Calculated properties

We ran r2SCAN on one impact of a neutral 50 eV Ar atom on non-crystalline Al<sub>2</sub>O<sub>3</sub> with F, in reconstructed form (incident along the normal, aimed at a point 0.1 Å from the highest Al atom, on a line that passes 0.84 Å from F 1.3 Å above the top and 0.10 Å from Al at the top, slab at 0 K) (remark: not checked against measurements; one trajectory, not a mean; a learned potential made the glass) and found that its residual energy change ΔE (relaxed slab and departed species at rest minus unperturbed slab and free projectile) is 1.80 eV.

When one impact of a neutral 50 eV Ar atom on Si(100)-(2×1), with one Br on each dimer atom (incident along the normal, aimed at a point 0.1 Å from the highest Si atom, on a line that passes 0.77 Å from Br 2.1 Å above the top and 0.10 Å from Si at the top, slab at 0 K) is calculated with PBEsol on r2SCAN geometries (remark: not checked against measurements; not converged with the k-mesh; one trajectory, not a mean), the residual energy change ΔE (relaxed slab and departed species at rest minus unperturbed slab and free projectile) is 12.00 eV.

We ran PBEsol on r2SCAN geometries on one impact of a neutral 35 eV Ar atom on HfO<sub>2</sub>(-111) (monoclinic, fluorinated, 18.3 F/nm²) (incident along the normal, aimed at a point 0.1 Å from the highest atom, which is F, on a line that passes 0.08 Å from F 1.8 Å above the top and 0.69 Å from Hf at the top, slab at 0 K) (remark: not checked against measurements; one trajectory, not a mean) and found that its residual energy change ΔE (relaxed slab and departed species at rest minus unperturbed slab and free projectile) is 8.38 eV.

We ran r2SCAN+rVV10 on r2SCAN geometries on one impact of a neutral 5 eV Cl atom on clean Ru(0001) surface (incident along the normal, on a line that passes 0.77 Å from Ru at the top and 1.30 Å from Ru 2.0 Å below the top, slab at 0 K) (remark: not checked against measurements; one trajectory, not a mean) and found that its lasting energy change of the relaxed slab holding the Cl and whatever left it, at rest, relative to the untouched slab and the free projectile is -4.09 eV.

When one impact of a neutral 50 eV Ar atom on bare Ge(100)-p(2×2) surface with asymmetric dimers (incident along the normal, on a line that passes 0.78 Å from Ge 3.0 Å below the top and 1.28 Å from Ge 4.4 Å below the top, slab at 0 K) is calculated with r2SCAN+rVV10 on r2SCAN geometries (remark: not checked against measurements; not converged with the k-mesh; one trajectory, not a mean), the residual energy change ΔE (relaxed slab and departed species at rest minus unperturbed slab and free projectile) is 12.54 eV.

We ran PBEsol on r2SCAN geometries on one impact of a neutral 50 eV Ar atom on β-Si3N4(0001) with 6.0 Si-H and 6.0 NH per nm² (incident along the normal, on a line that passes 0.10 Å from H 0.6 Å above the top and 0.53 Å from N 0.2 Å below the top, slab at 0 K) (remark: not checked against measurements; a longer run might end differently; one trajectory, not a mean) and found that its residual energy change ΔE (relaxed slab and departed species at rest minus unperturbed slab and free projectile) is 9.20 eV.

When one impact of a neutral 50 eV Ar atom on isolated h-BN monolayer (incident at 30° from the normal, on a line that passes 1.01 Å from N at the top and 0.24 Å from B at the top, slab at 0 K) is calculated with RPBE on r2SCAN geometries (remark: not checked against measurements; one trajectory, not a mean), the residual energy change ΔE (relaxed slab and departed species at rest minus unperturbed slab and free projectile) is 15.49 eV.

When one impact of a neutral 15 eV Ar atom on pristine Si<sub>0.5</sub>Ge<sub>0.5</sub>(100) in the p(2×2) asymmetric-dimer configuration (incident along the normal, on a line that passes 0.80 Å from Ge at the top and 1.81 Å from Ge 1.5 Å below the top, slab at 0 K) is calculated with PBEsol on r2SCAN geometries (remark: not checked against measurements; one trajectory, not a mean), the residual energy change ΔE (relaxed slab and departed species at rest minus unperturbed slab and free projectile) is 0.28 eV.